First-principles data

| Compound | Space group | System | lab value | Method | Remark | Result |
|---|---|---|---|---|---|---|
| Sc2TaC2 | C2/c | - | - | PET-MAD-S 1.6 (machine-learned potential) | - | energy of formation -0.76 eV per atom |
| Fe6NO | R-3 | - | - | DFT-r2SCAN | doubtful | volume 10.9 Å³ per atom |
| SbCl5 (antimony pentachloride) | P21/c | - | - | optPBE-vdW | - | calculated band gap 1.65 eV |
| C6H14N4O4S2 | P-1 | - | - | r²SCAN+D3(BJ) | - | calculated smallest direct gap 2.725 eV |
| TiO2(B) | C2/m | +6.75% shear strain between [001] and [010] | unstrained TiO2 (anatase, I41/amd): hole mass = 0.8 m_e | DFT-r2SCAN | doubtful | hole mass (harmonic mean over directions) 3.732 m_e |
| SrHfO3 (strontium hafnate) | Cmcm | - | SrHfO3 (cubic perovskite, Pm-3m): band gap = 6.1 eV | DFT-HSE06 | - | calculated band gap 4.94 eV |
| Cs2SnCl2At2 | I4/mmm | 2 GPa | - | DFT-PBEsol | - | hole mass (harmonic mean over directions) 0.178 m_e |
| Ag3BiGa2Se6 | I-4 | - | - | SOGGA11 | doubtful: it includes the strain energy of another functional's geometry | energy of formation -0.24 eV per atom |